Within rVV10, alpha-terbium is found to have an elastic constant C33 of 85.7 GPa, an elastic constant C44 of 22.1 GPa and an elastic constant C66 of 24.3 GPa. Experiment gives it a C33 of 72.25 GPa (α, hcp, single crystal, 300 K, adiabatic) and a C44 of 21.75 GPa (α, close-packed hexagonal, single crystal, 300 K).
Within r2SCAN+D4, chromium aluminum carbide MAX phase is found to have an elastic constant C33 of 357 GPa, an elastic constant C44 of 134 GPa and an elastic constant C66 of 144 GPa.